Formula & Space group & Functional & Remark & Result \\
\hline
WNi$_4$ & I4/m, #87 & RPBE + Boltzmann transport & the same calculation in r2SCAN missed its lab check & ρ$_a$(295 K), phonon-limited 35.7 μΩ-cm; phonon-limited electrical resistivity along c at 295 K 21.2 μΩ-cm; average electrical resistivity over crystal directions at 295 K, phonon scattering only 29.1 μΩ-cm \\
LiIr$_3$ & Imm2, #44 & r²SCAN with spin–orbit coupling + Boltzmann transport & the same calculation in r2SCAN missed its lab check & ρ$_a$(295 K), phonon-limited 10.8 μΩ-cm; electrical resistivity due to phonon scattering at 295 K, current along b 28.7 μΩ-cm; phonon-limited electrical resistivity along c at 295 K 22.3 μΩ-cm; average electrical resistivity over crystal directions at 295 K, phonon scattering only 17.4 μΩ-cm \\
L12 ScIr$_3$ & Pm$\bar{3}$m, #221 & PBEsol + Boltzmann transport & the same calculation in r2SCAN missed its lab check & intrinsic (phonon-limited) resistivity ρ at 295 K 18.4 μΩ-cm; intrinsic (phonon-limited) resistivity ρ at 373 K 23.2 μΩ-cm \\